First-principles data

| compound | symmetry | system | theory | averaged surface energy E<sub>surf</sub> [J m⁻²] | average of the principal surface stresses (mean of both faces, tension positive) [N/m] |
|---|---|---|---|---|---|
| ScPdGe(10-10) slab | P-62m, #189 | top layer a half-occupied layer of Pd, then Ge and, on the other side, top layer a half-occupied layer of Pd, then ScPdGe | DFT-r2SCAN | 1.64 | 1.5 |
| Hf<sub>4</sub>TaC<sub>5</sub>(0001) slab | R-3m, #166 | top layer a half-occupied layer of Hf, then C, Hf, C, Hf, C and Hf and, on the other side, top layer a half-occupied layer of Hf, then C and Ta | DFT-r2SCAN | 4.23 | 0.4 |